## a-In–Ga–Zn–O with cation ratio In:Ga:Zn = 5:1:3, O atom (bonded to 2 In and 1 Ga; 3.27 Å from the defect) at an O vacancy (charge 0; the missing O was bonded to 3 In and 1 Zn; nearest metals In at 1.7 Å, In at 1.8 Å, In at 2.7 Å, Zn at 2.7 Å and In at 3.6 Å)
LAK on r2SCAN geometries results
remark: such values missed their lab check; a learned potential made the glass
C_Q(¹⁷O): 3.31 MHz

## CuAu-I ordered In0.5Ga0.5As, H interstitial defect neighboring substitutional Si on the Ga site (H_i–Si_Ga), alternating In and Ga (001) planes (real alloy largely random), charge state 0
r2SCAN meta-GGA results
remark: such values missed their lab check; one k-point can split like atoms by about 0.3 eV
initial-state As 3d BE shift vs. the perfect crystal (avg. of 3 atoms, 2.5 Å from defect center): 0.17 eV
initial-state As 3d BE shift vs. the perfect crystal (avg. of 2 atoms, 3.6 Å from defect center): 0.01 eV
initial-state As 3d core-level shift ΔE_B with respect to the perfect crystal for the atom at 3.7 Å from the defect centre: -0.25 eV
initial-state As 3d core-level shift ΔE_B with respect to the perfect crystal for the atom at 3.8 Å from the defect centre: -0.01 eV

## Ga-Zn-O in the amorphous phase (Ga:Zn at. ratio 5:1), Ga atom (bonded to 5 O; 2.39 Å from the defect) at interstitial H (charge +1; as a hydroxyl; nearest metals Ga at 2.3 Å, Ga at 2.4 Å, Zn at 2.4 Å, Ga at 2.7 Å and Ga at 2.8 Å)
r2SCAN meta-GGA results
remark: not checked against measurements; a learned potential made the glass; without the cell's charged background, about 0.2 eV higher per unit of positive charge; with the core hole its sign may differ
Ga 1s binding energy shift without final-state effects, relative to the Ga average in the defect-free film: 0.04 eV
initial-state Ga 1s core-level binding energy shift relative to the same atom in the defect-free structure: -0.03 eV

## O dangling bond (backed by one Si) near the interface of SiO2 on Si0.75Ge0.25(001) strained to Si, 5.3 Å into the amorphous SiO2 from interface 1, total charge 0, reaction: O-H + H′2 → O-H′ + HH′
HISS results
remark: one path at one site in one model; the reactants have a lower arrangement; the products have a lower arrangement; the same calculation in HSE06 missed its lab check
ΔE_rxn: -0.08 eV

## 3R-MoS2 [R3m], Ti interstitial defect (Ti_i)
HSE06 hybrid DFT results
remark: a lower state may be missing; this method missed its lab check
maximum stable charge state: 2 e
lowest charge state that is stable: 0.00 e

## In-Ga-O in the amorphous phase (In:Ga at. ratio 2:1), O atom (bonded to 3 In and 1 Ga; 2.02 Å from the defect) at interstitial H (charge -1; as a hydroxyl; nearest metals Ga at 2.3 Å, In at 2.6 Å, Ga at 2.7 Å, In at 3.0 Å and Ga at 3.5 Å)
r2SCAN meta-GGA results
remark: such values missed their lab check; a learned potential made the glass; it may ionize in a larger cell; metals trap two of the electrons, and in HSE06 such forms are almost never as stable as charge +1; includes a lasting rearrangement of the glass
C_Q(¹⁷O): -4.12 MHz
electric field gradient asymmetry parameter: 0.35

## electron-attachment-induced AsH3 loss from gas-phase ZnCl2(AsH3) giving ZnCl2⁻
B2GP-PLYP-D3(BJ)//ωB97X-D3(BJ) results
remark: not checked against measurements
thermodynamic threshold energy at 0 K: -0.73 eV

## gaseous MnBr3⁻, sextet, anion of: manganese tribromide
ωB97X-D3(BJ) results
ZPE: 0.059 eV

## CuCl2(001) slab, reaction Cu* + en(g) → Cu(en)* (en = ethylenediamine) at a top Cu atom (originally bonded to 4 Cl), 1.67 nm^2 surface supercell
rev-vdW-DF2//r2SCAN+rVV10 results
remark: not checked against measurements; a lower magnetic state may exist; its electronic state is in doubt
reaction energy of ligand uptake: -1.44 eV

## bare cobalt(0001), reaction CoCp2 → Co(C5H5)* + C5H5* (CoCp2 = bis(cyclopentadienyl)cobalt) at a full inhibitor layer of bis(dimethylamino)dimethylsilane (bound by SiMe2(NMe2)2 → SiC6H17N2* + ½ H2; 0.7 per nm²), simulation cell cross-section 1.47 nm²
r2SCAN+rVV10 results
remark: not checked against measurements; from a constrained structure, not a true saddle; the inhibitors move aside, over an unknown barrier
transition-state energy relative to the separated reactants: -0.19 eV
E_TS − E_IS, with the adsorbed state as initial state (IS): 0.82 eV
inhibitor-induced shift in transition-state energy (inhibited minus uninhibited surface, each at its best site): 0.99 eV

## PF3 on P/Ir(111) at an P precoverage of 5.0 atoms/nm², cell cross-section 1.61 nm^2
optB88-vdW//rev-vdW-DF2 results
remark: the same calculation in rev-vdW-DF2 missed its lab check on clean surfaces; the surface itself rearranges; the layer rearranges into a higher form than its reference, and a lower one may exist; the clean surface's cell may differ in width
ΔE_ads relative to the clean surface (positive = weaker adsorption): 0.54 eV

## trimethyl(pyrrolidino)silane adsorbed on amorphous Si3N4 with 4.3 NH2 and 4.3 NH per nm², coverage 0.86 per nm², intact
ωB97M-V//r2SCAN+rVV10 results
remark: not checked against measurements; one small patch, and a learned potential made the glass; the surface is metastable, as it has a lower form
adsorption energy, defined as E(adsorbate/surface) − E(surface) − E(free adsorbate): -0.92 eV

## antiparallel-stacked PtSe2 bilayer in the AbC AcB configuration, strain: -2% biaxial, stacking order: bottom → top, anions: uppercase
DFT-LDA results
remark: not checked against measurements
van der Waals gap (distance between facing atomic planes): 2.715 Å
potential step (top vacuum minus bottom vacuum): 108.8 mV
rigid-layer shear mode frequency: 20.1 cm^-1
interlayer breathing mode of rigid layers: 29.2 cm^-1
average electrostatic potential at the top-layer atoms relative to the bottom-layer atoms: 93.7 mV

## hydroxylated anatase TiO2(001) at a terminal OH coverage of 4.7 nm⁻², surface Ti atom (bonded to 5 O; 1.7 Å below the surface's top heavy atom; one of 9 alike)
HSE06 ΔSCF on r2SCAN+rVV10 geometries results
remark: the real surface's full reconstruction is left out; its calibration, in a metal, may not carry over; less sure for a transition metal in a compound
Ti 2p3/2 core ionization energy (vacuum-level reference, calibrated using one measured peak): 463.44 eV

## amorphous InGaZnO4 cooled from the melt at 270 K/ps, Ga atom (bonded to 4 O; 2.34 Å from the defect) at interstitial H (charge +1; as a hydroxyl; nearest metals Ga at 2.3 Å, In at 2.5 Å, Ga at 2.5 Å, Zn at 2.6 Å and Ga at 2.7 Å)
r2SCAN meta-GGA results
remark: not checked against measurements; a learned potential made the glass; without the cell's charged background, about 0.2 eV higher per unit of positive charge; with the core hole its sign may differ
Ga 1s binding energy shift without final-state effects, relative to the Ga average in the defect-free film: 0.31 eV
initial-state Ga 1s core-level binding energy shift relative to the same atom in the defect-free structure: 0.24 eV

## In-Zn-O in the amorphous phase (In:Zn at. ratio 1:3), In atom (neighbours O at 2.12, 2.16, 2.22, 2.23, 2.32 and 2.40 Å; nearest metal Zn at 3.01 Å), no defects, quench #1
r2SCAN ΔSCF results
remark: not checked against measurements; a learned potential made the glass
In 3d core-level binding energy shift relative to the In average in the defect-free film: 0.26 eV

## baddeleyite-type HfO2, H interstitial defect neighboring substitutional C on the O site (H_i–C_O), charge 0, spin 1/2, on the O site with 3 Hf at a mean 2.08 Å, about C1 symmetry, nucleus: H with 1 C at 1.10 Å and 1 Hf at 2.24 Å, part of the defect, 1.1 Å from the atom with the most spin
r2SCAN on HSE06 geometries results
remark: this charge is never the stable one
isotropic ¹H HFCC a_iso: -38.4 MHz
T(¹H) (A∥ = A_iso + 2T): -16.4 MHz
∫(ρ↑ − ρ↓) dV over the atom's Voronoi cell: 0.060 electrons

## carbon substituting for oxygen near the interface of amorphous SiO2 on amorphous InGaZnO4, model 2, 6.6 Å into the a-InGaZnO4 from interface 1
r2SCAN meta-GGA results
remark: one site in one model; a metastable level in HSE06; the glass itself may hold the carrier; the same calculation in HSE06 missed its lab check
Fermi level above the amorphous InGaZnO4 VBM at which charge states -1 and -2 have equal formation energy: 1.44 eV

## aqueous cleavage of the Si-O bond of Si(OSi(OH)3)2F-OSi(OH)3 (a cluster model of SiO2) by F⁻, 3 additional explicit H₂O, etchant at 1 mol L⁻¹, associative reaction path
PBE0-D3(BJ)/SMD//B3LYP-D4 results
remark: this method missed its lab check
overall free-energy barrier ΔG‡ (25 °C, largest climb from the reactants or any earlier minimum): 81.2 kJ/mol
lg(k/s⁻¹) per bond from Eyring theory at 25 °C and c(etchant) = 1 mol/L: -1.4

## Rh(111) with 1.0 F/nm² on the terrace, etch step *Rh + *F → RhF(g) (the Rh is an adatom, and takes F from the terrace), 0.99 nm^2 surface supercell
RPBE//r2SCAN+rVV10 results
remark: not checked against measurements; its electronic state is in doubt; r2SCAN+rVV10's magnetism here may be an artefact; the saddle may be that of another motion
reaction barrier: 0.02 eV
E_TS − E_products(ads): 0.19 eV

## unmodified (-111) face of monoclinic-phase ZrO2, reaction Zr(acac)4* + 4 H* (on O) → Zr vacancy holding 4 H + Zr(acac)4(g) at a top Zr atom (originally bonded to 6 O), 1.33 nm^2 surface supercell
r2SCAN+rVV10 results
remark: not checked against measurements; a state may be metastable; crowded by its periodic images
etch product desorption energy: 3.98 eV

## interstitial H in amorphous In-Ga-Zn oxide (In:Ga:Zn = 1:4:1), 174-atom sample no. 4
r2SCAN + transition-state theory results
remark: a learned potential made the glass; the activation energy is too high, to judge by measurements
log10 of the defect diffusivity in cm²/s, charge +1, 100 °C: -22.0
log10 of the defect diffusivity in cm²/s, charge +1, 200 °C: -17.6
log10 of the defect diffusivity in cm²/s, charge +1, 300 °C: -14.8
log10 of the defect diffusivity in cm²/s, charge +1, 400 °C: -12.9

## Pt(111) with adsorbed NH
rev-vdW-DF2 results
remark: this method missed its lab check
E_f (vs. NH3(g), H2(g)): 0.19 eV

## Sr-Hf co-doped wurtzite GaN with 12.5% Sr and 12.5% Hf on the cation sites, stress-free, Ga36Sr6Hf6N48 SQS supercell, one configuration, monodomain
HSE06 hybrid DFT results
remark: the same calculation in r2SCAN+rVV10 missed its lab check
d33 piezoelectric coefficient: 5.6 pm/V
d31 piezoelectric coefficient: -2.6 pm/V
d15 piezoelectric coefficient: -3.8 pm/V
clamped-film piezoelectric coefficient d33,f along c: 3.58 pm/V

## a-In–Ga–Zn–O with cation ratio In:Ga:Zn = 1:2:1, In atom (neighbours O at 2.03, 2.13, 2.15, 2.17 and 2.24 Å; nearest metal Ga at 3.17 Å; 4.13 Å from the defect) at an O vacancy (charge +1; the missing O was bonded to 1 In, 2 Ga and 1 Zn; nearest metals Ga at 1.9 Å, Zn at 2.0 Å, In at 2.3 Å, Ga at 2.5 Å and Ga at 3.1 Å)
HSE06 on r2SCAN geometries results
remark: not checked against measurements; a learned potential made the glass; this method's Ga and In couplings were 30 to 70% too small in two measured radicals; the isotropic part lacks core polarization; this form is never the stable one in HSE06
¹¹⁵In Fermi contact hyperfine coupling: 126 MHz
¹¹⁵In hyperfine interaction along the principal axis of weakest coupling: 124 MHz
¹¹⁵In A-tensor principal value (middle by absolute value): 125 MHz
principal ¹¹⁵In hyperfine coupling constant of greatest magnitude: 130 MHz

## single N atom inserted into amorphous Ti42Si8N50, in one cell, at the highest saddle of the easiest endless path, with nearby atoms Ti 1.94, Si 2.01, Ti 2.06 Å away, without zero-point energy
RPBE on rescaled r2SCAN geometries results
remark: not checked against measurements; exchange with the host's own atoms wasn't searched, and may be easier; for H in metallic glasses such barriers are mostly above the measured ones; a learned potential made the glass
permeability activation energy E_Φ per atom referenced to N2(g): 0.86 eV
activation barrier for diffusion: 2.64 eV

## the reaction 2 MoOCl3(g) + 2/3 B2H6(g) → Mo(s) + MoO2Cl2(g) + 4/3 BCl3(g) + 2 H2(g)
ωB97M(2) with measured sublimation enthalpies results
remark: the same calculation in ωB97M-V missed its lab check
enthalpy of reaction at 298 K: -2.28 eV

## bare Ru(0001), H2 adsorbed on a full inhibitor layer of methanesulfonic acid (bound by MeSO3H → CH3SO3* + ½ H2; 5.7 per nm²), 1.57 nm² cell
r2SCAN+rVV10 results
remark: the reference surface relaxed to a lower form
adsorption-induced change in cell dipole moment, positive with the positive end outward: 0.07 e Å
change in work function upon adsorption: -0.09 eV
zero-point vibrational energy correction to E_ads: 0.13 eV
entropy change on adsorption (harmonic approximation, 250 °C, 1 bar): -112 J/(mol K)

## gaseous C2F2, name: difluoroacetylene
ωB97M-V//ωB97X-D3(BJ) results
C 2p character of the vertically ionized orbital: 69 %
F 2p character of the vertically ionized orbital: 24 %
fraction of the orbital vacated by vertical ionization not spanned by the occupied free-atom shells: 7 %
RMS radius of the orbital vacated by vertical ionization: 1.3 Å

## hydrolysis of the Ge-H bond of Ge(SiH3)2(OH)-H (SiGe cluster model) in water, direct mechanism in pure water, no adduct, 3 extra explicit H2O
ωB97M-V/C-PCM//B3LYP-D4 results
remark: this method missed its lab check; ωB97M-V's barriers for Ge and SiGe are far above those from measured etch rates
overall free-energy barrier ΔG‡ (25 °C, largest climb from the reactants or any earlier minimum): 166.6 kJ/mol
log10 of the reaction rate per bond in 1/s from the Eyring equation for pure water at 25 °C: -16.4

## intermetallic LiBi [P4/mmm]
r2SCAN meta-GGA results
lattice parameter a: 3.330 Å
c-axis length: 4.310 Å
expt.: a = 3.368, c = 4.256 Å (CuAu (L1_0) type, room-temperature modification, 2-atom tetragonal cell)

## amorphous In-Zn oxide (In:Zn = 1:2), O atom (bonded to 2 In and 3 Zn; 3.07 Å from the defect) at interstitial H (charge +1; as a hydroxyl; nearest metals Zn at 2.5 Å, In at 2.5 Å, In at 2.7 Å, In at 2.7 Å and In at 2.8 Å)
r2SCAN meta-GGA results
remark: not checked against measurements; a learned potential made the glass; without the cell's charged background, about 0.2 eV higher per unit of positive charge; with the core hole its sign may differ
O 1s binding energy shift without final-state effects, relative to the O average in the defect-free film: 0.08 eV
initial-state O 1s core-level binding energy shift relative to the same atom in the defect-free structure: 0.06 eV